DFT results

Compound, Symmetry, Method, Remark, Harmonic average of the effective mass of holes over crystal directions [m_e]
Rb2CdI3Cl, Immm, PBE, doubtful, 1.760